Relaxed structures from a DFT study of interstitial Cr at the coherent twin boundary on (111) in Ge (Fd-3m)

They can include metastable forms, forms that only their symmetry keeps from distorting, and reference structures, such as a clean host or a free molecule. Many lattices were held, and may come from another functional. Learned potentials proposed many of the starting structures, and made any amorphous part.

A periodic cell with the fault and a point defect at one site (1 Cr and 240 Ge atoms, charge +1, net moment 5 μB), relaxed in r2SCAN:
241
Lattice="12.0491 -6.9566 0 0 13.9131 0 0 0 32.8123" pbc="T T T"
Ge 6.039 -3.484 -0.001
Ge 10.039 -3.456 -0.002
Ge 8.055 -0.004 -0.001
Ge 12.035 -0.014 -0.002
Ge 2.011 3.492 -0.001
Ge 6.032 3.499 -0.001
Ge 10.032 3.473 -0.002
Ge 4.034 6.943 -0.002
Ge 8.014 6.951 -0.002
Cr 2.01 -1.16 0.815
Ge 12.025 -6.941 2.469
Ge 6.033 -3.481 2.454
Ge 10.04 -3.475 2.455
Ge 4.042 0.014 2.47
Ge 8.038 0.003 2.456
Ge 2.01 3.486 2.454
Ge 6.03 3.482 2.456
Ge 10.037 3.476 2.454
Ge 0.002 6.953 2.455
Ge 4.019 6.953 2.456
Ge 8.031 6.959 2.455
Ge 2.01 10.407 2.47
Ge 8.039 -4.638 3.279
Ge 6.04 -1.168 3.279
Ge 10.043 -1.158 3.278
Ge 0.004 2.336 3.279
Ge 4.017 2.335 3.279
Ge 8.032 2.319 3.279
Ge 12.037 2.313 3.279
Ge 2.011 5.802 3.278
Ge 6.027 5.799 3.278
Ge 10.03 5.788 3.279
Ge 4.034 9.27 3.279
Ge 2.009 -1.158 3.39
Ge 8.032 -4.637 5.734
Ge 12.045 -4.635 5.735
Ge 6.031 -1.157 5.735
Ge 10.041 -1.16 5.733
Ge 4.022 2.322 5.735
Ge 8.035 2.319 5.734
Ge 2.009 5.796 5.734
Ge 6.025 5.797 5.733
Ge 10.036 5.8 5.735
Ge 0 9.27 5.734
Ge 4.017 9.269 5.735
Ge 2.009 -1.159 5.829
Ge 10.04 -5.795 6.557
Ge 4.039 -2.331 6.569
Ge 8.037 -2.319 6.557
Ge 2.01 1.184 6.569
Ge 6.028 1.161 6.557
Ge 10.04 1.158 6.556
Ge 0 4.641 6.556
Ge 4.018 4.641 6.556
Ge 8.031 4.637 6.556
Ge 12.029 4.626 6.569
Ge 2.009 8.114 6.556
Ge 6.028 8.114 6.556
Ge 10.04 -5.797 9.036
Ge 4.021 -2.322 9.046
Ge 8.034 -2.32 9.035
Ge 2.008 1.164 9.046
Ge 6.026 1.159 9.035
Ge 10.041 1.158 9.034
Ge 0 4.638 9.035
Ge 4.017 4.638 9.034
Ge 8.032 4.637 9.035
Ge 12.045 4.635 9.046
Ge 2.008 8.115 9.035
Ge 6.025 8.115 9.034
Ge 12.045 -4.636 9.858
Ge 6.027 -1.159 9.858
Ge 10.04 -1.16 9.854
Ge 4.019 2.32 9.858
Ge 8.033 2.318 9.854
Ge 12.048 2.314 9.857
Ge 2.007 5.795 9.854
Ge 6.023 5.796 9.854
Ge 10.036 5.798 9.858
Ge 4.016 9.27 9.858
Ge 8.031 9.275 9.855
Ge 2.007 12.753 9.855
Ge 12.048 -4.638 12.312
Ge 6.026 -1.16 12.312
Ge 10.04 -1.161 12.309
Ge 4.017 2.318 12.312
Ge 8.033 2.317 12.309
Ge 2.008 5.795 12.309
Ge 6.024 5.796 12.309
Ge 10.039 5.796 12.312
Ge -0.001 9.273 12.312
Ge 4.016 9.272 12.312
Ge 8.032 9.274 12.31
Ge 2.008 12.752 12.311
Ge 10.039 -3.479 13.126
Ge 4.016 -0.002 13.125
Ge 8.033 -0.001 13.125
Ge 12.048 -0.003 13.124
Ge 2.007 3.477 13.125
Ge 6.025 3.477 13.125
Ge 10.04 3.476 13.125
Ge 4.015 6.953 13.125
Ge 8.03 6.955 13.125
Ge 12.047 6.955 13.125
Ge 2.007 10.432 13.125
Ge 6.023 10.433 13.125
Ge 10.04 -3.48 15.582
Ge 4.015 -0.002 15.582
Ge 8.032 -0.002 15.582
Ge 2.007 3.476 15.582
Ge 6.024 3.476 15.581
Ge 10.04 3.476 15.582
Ge -0.001 6.954 15.581
Ge 4.016 6.954 15.582
Ge 8.031 6.955 15.582
Ge 2.007 10.433 15.582
Ge 6.024 10.433 15.582
Ge -0.001 13.911 15.582
Ge 8.031 -2.321 16.397
Ge 12.048 -2.321 16.397
Ge 2.007 1.157 16.397
Ge 6.023 1.157 16.396
Ge 10.04 1.157 16.397
Ge 4.015 4.635 16.397
Ge 8.031 4.636 16.397
Ge 12.048 4.635 16.397
Ge 2.007 8.113 16.396
Ge 6.023 8.114 16.397
Ge 10.039 8.114 16.396
Ge 4.015 11.592 16.397
Ge 8.031 -2.32 18.854
Ge 12.048 -2.321 18.854
Ge 2.007 1.158 18.854
Ge 6.024 1.158 18.853
Ge 10.04 1.158 18.854
Ge 4.015 4.636 18.854
Ge 8.032 4.636 18.854
Ge 12.048 4.636 18.854
Ge 2.007 8.114 18.853
Ge 6.023 8.114 18.854
Ge 10.039 8.115 18.853
Ge 4.015 11.593 18.854
Ge 12.047 -4.64 19.668
Ge 6.023 -1.161 19.668
Ge 10.039 -1.161 19.668
Ge 4.015 2.316 19.667
Ge 8.031 2.317 19.668
Ge 2.007 5.795 19.668
Ge 6.023 5.795 19.668
Ge 10.039 5.796 19.668
Ge -0.001 9.273 19.667
Ge 4.014 9.273 19.668
Ge 8.031 9.274 19.668
Ge 2.006 12.752 19.668
Ge 8.032 -4.637 22.123
Ge 12.048 -4.638 22.122
Ge 2.008 -1.159 22.123
Ge 6.025 -1.159 22.123
Ge 10.041 -1.16 22.122
Ge 4.017 2.318 22.122
Ge 8.033 2.319 22.122
Ge 2.008 5.797 22.122
Ge 6.024 5.797 22.122
Ge 10.04 5.798 22.122
Ge 0.001 9.275 22.122
Ge 4.016 9.275 22.122
Ge 6.023 -3.478 22.94
Ge 10.04 -3.478 22.941
Ge -0.001 -0.001 22.941
Ge 4.016 -0.001 22.941
Ge 8.033 0 22.941
Ge 2.007 3.476 22.938
Ge 6.024 3.478 22.941
Ge 10.041 3.478 22.938
Ge -0.001 6.956 22.94
Ge 4.016 6.955 22.941
Ge 8.031 6.956 22.941
Ge 2.008 10.434 22.941
Ge 6.023 -3.477 25.417
Ge 10.04 -3.477 25.419
Ge -0.001 0 25.419
Ge 4.018 0.001 25.419
Ge 8.035 0.001 25.419
Ge 2.008 3.476 25.415
Ge 6.026 3.479 25.419
Ge 10.043 3.48 25.415
Ge 0 6.956 25.418
Ge 4.017 6.955 25.419
Ge 8.032 6.957 25.419
Ge 2.009 10.434 25.418
Ge 8.031 -4.635 26.234
Ge 2.01 -1.159 26.235
Ge 6.027 -1.158 26.237
Ge 10.042 -1.159 26.239
Ge 0.001 2.32 26.237
Ge 4.018 2.32 26.237
Ge 8.037 2.321 26.234
Ge 2.009 5.794 26.234
Ge 6.026 5.798 26.24
Ge 10.042 5.798 26.237
Ge 0.001 9.276 26.236
Ge 4.018 9.275 26.237
Ge 8.026 -4.632 28.688
Ge 2.01 -1.159 28.689
Ge 6.03 -1.161 28.692
Ge 10.042 -1.159 28.695
Ge 0.001 2.324 28.692
Ge 4.018 2.324 28.692
Ge 8.042 2.324 28.688
Ge 12.047 2.317 28.691
Ge 2.009 5.788 28.687
Ge 6.026 5.798 28.695
Ge 10.038 5.796 28.692
Ge 4.021 9.273 28.692
Ge 10.037 -5.793 29.491
Ge 4.018 -2.317 29.5
Ge 8.037 -2.317 29.515
Ge 2.01 1.159 29.5
Ge 6.032 1.163 29.49
Ge 10.043 1.159 29.514
Ge 0.001 4.639 29.515
Ge 4.019 4.639 29.515
Ge 8.033 4.639 29.515
Ge 2.01 8.11 29.49
Ge 6.027 8.115 29.515
Ge 0.003 11.596 29.5
Ge 9.964 -5.751 31.945
Ge 6.103 1.205 31.944
Ge 2.01 8.025 31.944
Ge 4.042 -2.333 31.958
Ge 8.032 -2.312 31.973
Ge 2.009 1.188 31.958
Ge 10.048 1.161 31.972
Ge 0 4.633 31.972
Ge 4.021 4.633 31.972
Ge 8.038 4.642 31.972
Ge 12.028 4.625 31.957
Ge 6.02 8.118 31.973
Ge 11.957 -6.901 32.762
Ge 4.112 0.055 32.762
Ge 2.011 10.325 32.762

A periodic cell with the fault and a point defect at one site (1 Cr and 240 Ge atoms, charge +1, net moment 5 μB), relaxed in r2SCAN:
241
Lattice="12.0491 -6.9566 0 0 13.9131 0 0 0 32.8123" pbc="T T T"
Ge 6.031 -3.48 2.437
Ge 10.043 -3.474 2.437
Ge 4.022 -0.052 2.383
Ge 0.002 0 2.434
Ge 8.041 0 2.435
Ge 1.966 3.507 2.383
Ge 6.076 3.507 2.383
Ge 10.049 3.482 2.437
Ge 0.002 6.961 2.437
Ge 4.022 6.962 2.434
Ge 8.042 6.96 2.436
Ge 2.014 10.433 2.437
Ge 4.022 2.321 2.984
Ge 8.039 -4.636 3.258
Ge 2.007 -1.16 3.254
Ge 6.037 -1.159 3.255
Ge 10.048 -1.157 3.26
Ge 0 2.317 3.254
Ge 8.044 2.317 3.255
Ge 2.016 5.807 3.254
Ge 6.03 5.807 3.254
Ge 10.046 5.799 3.259
Ge 0.006 9.278 3.258
Ge 4.023 9.279 3.26
Ge 4.019 2.32 5.371
Ge 8.035 -4.636 5.715
Ge 12.038 -4.625 5.714
Ge 6.023 -1.175 5.715
Ge 10.038 -1.155 5.715
Ge 8.046 2.331 5.716
Ge 1.993 5.804 5.714
Ge 6.044 5.803 5.715
Ge 10.049 5.801 5.715
Ge 0.002 9.276 5.715
Ge 4.02 9.27 5.715
Ge 2.015 12.737 5.715
Ge 10.041 -5.797 6.545
Ge 8.038 -2.319 6.544
Ge 12.044 -2.313 6.545
Ge 2.009 1.16 6.477
Ge 6.026 1.161 6.48
Ge 10.046 1.161 6.545
Ge 4.019 4.642 6.478
Ge 8.044 4.643 6.546
Ge 2.011 8.121 6.545
Ge 6.03 8.12 6.545
Ge 0.002 11.593 6.544
Ge 4.02 11.587 6.546
Cr 4.009 2.324 7.785
Ge 8.036 -2.32 9.023
Ge 12.042 -2.314 9.022
Ge 10.044 1.16 9.023
Ge 8.042 4.643 9.022
Ge 2.009 8.12 9.023
Ge 6.028 8.118 9.023
Ge 10.039 8.116 9.023
Ge 0 11.592 9.023
Ge 4.018 11.585 9.022
Ge 2.008 1.159 9.092
Ge 6.025 1.16 9.089
Ge 4.017 4.641 9.091
Ge 8.033 -4.637 9.852
Ge 12.036 -4.626 9.854
Ge 6.021 -1.176 9.853
Ge 10.036 -1.156 9.852
Ge 8.044 2.331 9.853
Ge 1.991 5.803 9.853
Ge 6.042 5.801 9.853
Ge 10.047 5.8 9.852
Ge 0 9.275 9.852
Ge 4.018 9.269 9.852
Ge 2.013 12.736 9.853
Ge 4.017 2.319 10.198
Ge 8.034 -4.639 12.309
Ge 12.043 -4.643 12.314
Ge 6.032 -1.163 12.313
Ge 10.043 -1.16 12.308
Ge 8.039 2.314 12.313
Ge 2.01 5.804 12.314
Ge 6.025 5.804 12.314
Ge 10.041 5.796 12.308
Ge 0.001 9.275 12.309
Ge 4.018 9.275 12.308
Ge 2.002 12.75 12.314
Ge 4.017 2.318 12.585
Ge 10.037 -3.477 13.131
Ge 8.036 -0.003 13.133
Ge 12.046 0.001 13.13
Ge 10.044 3.479 13.13
Ge 4.017 6.959 13.133
Ge 8.036 6.957 13.13
Ge 12.046 6.953 13.134
Ge 2.009 10.429 13.13
Ge 6.025 10.43 13.13
Ge 4.016 -0.055 13.185
Ge 1.961 3.504 13.185
Ge 6.071 3.504 13.186
Ge 10.04 -3.479 15.59
Ge 4.017 -0.022 15.633
Ge 8.035 -0.002 15.591
Ge 1.991 3.487 15.634
Ge 6.044 3.487 15.634
Ge 10.043 3.478 15.589
Ge -0.001 6.956 15.59
Ge 4.017 6.956 15.591
Ge 8.035 6.956 15.59
Ge 2.009 10.431 15.59
Ge 6.026 10.432 15.589
Ge 0 13.911 15.592
Ge 10.041 -5.797 16.407
Ge 8.031 -2.321 16.406
Ge 12.033 -2.311 16.428
Ge 2.004 1.155 16.417
Ge 6.029 1.155 16.417
Ge 10.041 1.159 16.406
Ge 4.017 4.641 16.417
Ge 8.05 4.646 16.428
Ge 2.007 8.113 16.406
Ge 6.026 8.113 16.406
Ge 0.002 11.591 16.406
Ge 4.017 11.573 16.428
Ge 10.043 -5.798 18.864
Ge 8.033 -2.32 18.864
Ge 12.043 -2.316 18.879
Ge 2.008 1.157 18.872
Ge 6.028 1.157 18.872
Ge 10.042 1.159 18.864
Ge 4.018 4.639 18.872
Ge 8.042 4.641 18.879
Ge 2.009 8.114 18.864
Ge 6.027 8.114 18.864
Ge 0.002 11.593 18.864
Ge 4.018 11.584 18.879
Ge 8.034 -4.639 19.678
Ge 6.025 -1.163 19.682
Ge 10.035 -1.158 19.686
Ge -0.001 2.318 19.682
Ge 4.018 2.317 19.681
Ge 8.036 2.318 19.682
Ge 2.007 5.797 19.682
Ge 6.028 5.797 19.682
Ge 10.048 5.799 19.686
Ge 0.001 9.274 19.678
Ge 4.017 9.266 19.686
Ge 2.009 12.749 19.682
Ge 8.037 -4.638 22.132
Ge 2.012 -1.161 22.135
Ge 6.028 -1.161 22.135
Ge 10.041 -1.158 22.137
Ge 0.003 2.319 22.135
Ge 4.02 2.319 22.134
Ge 8.038 2.319 22.135
Ge 2.011 5.797 22.135
Ge 6.029 5.798 22.135
Ge 10.048 5.799 22.137
Ge 0.004 9.275 22.132
Ge 4.02 9.271 22.137
Ge 6.027 -3.481 22.951
Ge 10.042 -3.478 22.951
Ge 0.005 0.001 22.952
Ge 4.019 -0.001 22.951
Ge 8.033 0.001 22.953
Ge 2.011 3.478 22.951
Ge 6.028 3.478 22.951
Ge 10.045 3.478 22.951
Ge 0.001 6.957 22.951
Ge 4.019 6.953 22.953
Ge 8.037 6.957 22.951
Ge 2.011 10.432 22.951
Ge 6.029 -3.479 25.427
Ge 10.044 -3.477 25.427
Ge 0.007 0.002 25.426
Ge 4.02 0 25.428
Ge 8.034 0.002 25.426
Ge 2.012 3.479 25.428
Ge 6.029 3.479 25.427
Ge 10.046 3.479 25.427
Ge 0.003 6.958 25.427
Ge 4.021 6.954 25.426
Ge 8.038 6.958 25.427
Ge 2.012 10.434 25.427
Ge 8.038 -4.637 26.247
Ge 2.013 -1.16 26.244
Ge 6.029 -1.16 26.244
Ge 10.043 -1.157 26.241
Ge 0.004 2.32 26.244
Ge 4.022 2.32 26.245
Ge 8.039 2.32 26.244
Ge 2.013 5.799 26.244
Ge 6.031 5.799 26.244
Ge 10.049 5.8 26.241
Ge 0.005 9.276 26.247
Ge 4.021 9.273 26.241
Ge 8.039 -4.636 28.7
Ge 2.014 -1.161 28.697
Ge 6.031 -1.161 28.697
Ge 10.041 -1.155 28.693
Ge 0.004 2.321 28.697
Ge 4.023 2.32 28.699
Ge 8.041 2.321 28.697
Ge 2.012 5.8 28.697
Ge 6.033 5.8 28.697
Ge 10.053 5.802 28.693
Ge 0.006 9.276 28.701
Ge 4.023 9.27 28.693
Ge 10.048 -5.795 29.515
Ge 8.039 -2.317 29.515
Ge 2.013 1.16 29.508
Ge 6.033 1.16 29.508
Ge 10.048 1.162 29.515
Ge -0.001 4.644 29.5
Ge 4.023 4.641 29.508
Ge 8.047 4.644 29.5
Ge 2.015 8.117 29.515
Ge 6.032 8.117 29.515
Ge 0.008 11.596 29.515
Ge 4.023 11.587 29.5
Ge 10.048 -5.793 31.972
Ge 8.039 -2.317 31.973
Ge 12.04 -2.307 31.952
Ge 2.011 1.159 31.963
Ge 6.036 1.159 31.963
Ge 10.048 1.163 31.973
Ge 4.023 4.645 31.963
Ge 8.056 4.649 31.951
Ge 2.014 8.117 31.973
Ge 6.033 8.117 31.972
Ge 0.009 11.595 31.973
Ge 4.024 11.578 31.951
Ge 4.024 -0.018 32.747
Ge 1.998 3.491 32.747
Ge 6.05 3.491 32.747
Ge 6.033 -3.477 32.789
Ge 10.047 -3.475 32.79
Ge 0.006 0.001 32.788
Ge 8.042 0.002 32.789
Ge 10.05 3.482 32.79
Ge 0.007 6.96 32.79
Ge 4.025 6.96 32.788
Ge 8.042 6.96 32.789
Ge 2.016 10.436 32.79

A periodic cell with the fault and a point defect at one site (1 Cr and 240 Ge atoms, charge +1, net moment 5 μB), relaxed in r2SCAN:
241
Lattice="12.0491 -6.9566 0 0 13.9131 0 0 0 32.8123" pbc="T T T"
Ge 9.959 -3.432 2.41
Ge 4.038 -0.014 2.425
Ge 8.027 0.004 2.439
Ge 12.045 -0.006 2.438
Ge 2.006 3.505 2.424
Ge 6.103 3.525 2.41
Ge 10.045 3.479 2.438
Ge 12.024 6.943 2.425
Ge 4.016 6.951 2.438
Ge 8.035 6.961 2.439
Ge 2.006 10.345 2.411
Ge 6.016 10.436 2.438
Ge 11.95 -4.582 3.228
Ge 4.114 2.375 3.227
Ge 2.007 12.646 3.23
Ge 6.035 -1.166 3.277
Ge 10.035 -1.138 3.276
Ge 8.053 2.313 3.276
Ge 12.032 2.304 3.275
Ge 2.007 5.809 3.277
Ge 6.029 5.819 3.276
Ge 10.029 5.791 3.277
Ge 4.03 9.261 3.276
Ge 8.01 9.269 3.276
Cr 2.009 1.17 4.089
Ge 12.022 -4.625 5.744
Ge 6.029 -1.164 5.729
Ge 10.036 -1.158 5.731
Ge 4.041 2.332 5.745
Ge 8.035 2.32 5.731
Ge 12.047 2.312 5.73
Ge 2.007 5.802 5.729
Ge 6.027 5.798 5.731
Ge 10.034 5.792 5.729
Ge 4.015 9.269 5.73
Ge 8.027 9.277 5.73
Ge 2.007 12.723 5.744
Ge 4.031 -2.327 6.558
Ge 8.035 -2.321 6.557
Ge 6.038 1.149 6.558
Ge 10.041 1.159 6.557
Ge 8.03 4.636 6.557
Ge 12.034 4.629 6.557
Ge 0.001 4.652 6.557
Ge 4.015 4.653 6.557
Ge 2.008 8.117 6.557
Ge 6.024 8.115 6.557
Ge 10.027 8.106 6.557
Ge 2.008 1.157 6.67
Ge 4.025 -2.323 9.036
Ge 8.036 -2.32 9.035
Ge 6.033 1.155 9.036
Ge 10.043 1.159 9.035
Ge 0.002 4.644 9.036
Ge 4.018 4.644 9.036
Ge 8.033 4.637 9.035
Ge 12.044 4.634 9.036
Ge 2.01 8.116 9.035
Ge 6.026 8.115 9.035
Ge 10.036 8.111 9.036
Ge 2.01 1.159 9.135
Ge 8.031 -4.638 9.858
Ge 12.028 -4.626 9.869
Ge 6.028 -1.162 9.861
Ge 10.04 -1.159 9.858
Ge 4.039 2.33 9.869
Ge 8.036 2.319 9.858
Ge 2.009 5.799 9.861
Ge 6.027 5.798 9.858
Ge 10.039 5.794 9.861
Ge 0.001 9.272 9.858
Ge 4.018 9.272 9.858
Ge 2.009 12.727 9.869
Ge 8.036 -4.638 12.313
Ge 6.03 -1.161 12.315
Ge 10.044 -1.159 12.314
Ge -0.001 2.321 12.324
Ge 4.024 2.321 12.324
Ge 8.037 2.318 12.313
Ge 2.012 5.798 12.315
Ge 6.028 5.798 12.313
Ge 10.043 5.796 12.315
Ge 0.003 9.275 12.313
Ge 4.02 9.275 12.313
Ge 2.012 12.748 12.323
Ge 6.027 -3.48 13.13
Ge 10.039 -3.476 13.134
Ge 0.001 -0.002 13.13
Ge 4.021 -0.002 13.13
Ge 8.036 0 13.13
Ge 2.011 3.479 13.13
Ge 6.033 3.48 13.134
Ge 10.044 3.477 13.13
Ge 0.002 6.956 13.13
Ge 4.02 6.956 13.13
Ge 8.035 6.956 13.13
Ge 2.011 10.429 13.134
Ge 6.028 -3.479 15.587
Ge 10.043 -3.478 15.59
Ge 0.003 -0.001 15.587
Ge 4.02 -0.001 15.587
Ge 8.037 0 15.587
Ge 2.012 3.478 15.587
Ge 6.03 3.479 15.59
Ge 10.045 3.477 15.587
Ge 0.003 6.956 15.587
Ge 4.02 6.956 15.587
Ge 8.036 6.956 15.587
Ge 2.012 10.433 15.59
Ge 10.043 -5.798 16.403
Ge 4.02 -2.32 16.403
Ge 8.034 -2.319 16.404
Ge 2.011 1.159 16.402
Ge 6.028 1.158 16.403
Ge 10.044 1.158 16.403
Ge 0.003 4.637 16.403
Ge 4.019 4.637 16.403
Ge 8.037 4.638 16.404
Ge 2.011 8.114 16.404
Ge 6.027 8.115 16.403
Ge 0.003 11.593 16.403
Ge 10.044 -5.798 18.86
Ge 4.02 -2.319 18.86
Ge 8.035 -2.319 18.861
Ge 2.011 1.159 18.859
Ge 6.028 1.159 18.86
Ge 10.044 1.159 18.86
Ge 0.003 4.637 18.86
Ge 4.019 4.637 18.86
Ge 8.036 4.637 18.861
Ge 2.011 8.115 18.861
Ge 6.028 8.115 18.86
Ge 0.003 11.594 18.86
Ge 8.035 -4.639 19.674
Ge 2.01 -1.161 19.674
Ge 6.026 -1.16 19.675
Ge 10.043 -1.161 19.674
Ge 0.002 2.318 19.674
Ge 4.018 2.318 19.674
Ge 8.035 2.318 19.674
Ge 2.01 5.796 19.675
Ge 6.027 5.796 19.674
Ge 10.043 5.796 19.675
Ge 0.002 9.274 19.674
Ge 4.018 9.274 19.674
Ge 8.035 -4.638 22.129
Ge 2.01 -1.16 22.128
Ge 6.027 -1.159 22.129
Ge 10.043 -1.16 22.129
Ge 0.002 2.319 22.128
Ge 4.019 2.319 22.128
Ge 8.035 2.319 22.129
Ge 2.01 5.797 22.129
Ge 6.027 5.797 22.129
Ge 10.043 5.797 22.129
Ge 0.002 9.275 22.129
Ge 4.018 9.275 22.129
Ge 6.026 -3.479 22.947
Ge 10.042 -3.479 22.947
Ge 0.001 0 22.947
Ge 4.017 0 22.947
Ge 8.034 0 22.947
Ge 2.009 3.477 22.947
Ge 6.026 3.478 22.947
Ge 10.042 3.478 22.947
Ge 0.001 6.956 22.947
Ge 4.017 6.956 22.947
Ge 8.034 6.956 22.947
Ge 2.009 10.434 22.947
Ge 6.024 -3.478 25.424
Ge 10.04 -3.478 25.425
Ge 0 0 25.424
Ge 4.015 0 25.424
Ge 8.032 0 25.424
Ge 2.007 3.478 25.424
Ge 6.024 3.478 25.425
Ge 10.04 3.478 25.424
Ge -0.001 6.956 25.424
Ge 4.016 6.956 25.424
Ge 8.032 6.957 25.424
Ge 2.007 10.434 25.425
Ge 8.032 -4.637 26.244
Ge 2.008 -1.159 26.243
Ge 6.024 -1.158 26.241
Ge 10.041 -1.159 26.243
Ge 0 2.319 26.243
Ge 4.016 2.319 26.243
Ge 8.033 2.319 26.244
Ge 2.008 5.797 26.241
Ge 6.025 5.798 26.243
Ge 10.041 5.798 26.241
Ge 0 9.276 26.244
Ge 4.016 9.275 26.243
Ge 12.046 -4.637 28.698
Ge 6.02 -1.159 28.695
Ge 10.038 -1.159 28.698
Ge 4.015 2.319 28.698
Ge 8.032 2.319 28.698
Ge 12.046 2.318 28.698
Ge 2.006 5.795 28.695
Ge 6.023 5.798 28.698
Ge 10.04 5.798 28.695
Ge 4.014 9.274 28.698
Ge 8.029 9.276 28.698
Ge 2.006 12.752 28.698
Ge 10.038 -5.797 29.512
Ge 8.028 -2.317 29.509
Ge 12.047 -2.318 29.512
Ge 2.006 1.16 29.509
Ge 6.024 1.16 29.512
Ge 10.039 1.16 29.515
Ge 4.015 4.638 29.512
Ge 8.034 4.64 29.509
Ge 12.047 4.637 29.512
Ge 2.006 8.113 29.509
Ge 6.023 8.116 29.515
Ge 4.015 11.594 29.512
Ge 8.022 -2.314 31.965
Ge 12.047 -2.315 31.97
Ge 2.005 1.159 31.966
Ge 6.025 1.157 31.97
Ge 10.038 1.159 31.973
Ge 4.013 4.642 31.97
Ge 8.038 4.642 31.965
Ge 12.042 4.635 31.97
Ge 2.005 8.107 31.966
Ge 6.022 8.116 31.973
Ge 10.034 8.114 31.97
Ge 4.017 11.592 31.969
Ge 10.034 -3.475 32.768
Ge -0.001 0.001 32.78
Ge 4.013 0.001 32.78
Ge 8.032 0.001 32.793
Ge 12.046 0.001 32.793
Ge 2.006 3.476 32.779
Ge 6.028 3.481 32.768
Ge 10.039 3.477 32.793
Ge 4.015 6.957 32.793
Ge 8.029 6.958 32.793
Ge 2.006 10.429 32.769
Ge 6.023 10.433 32.793
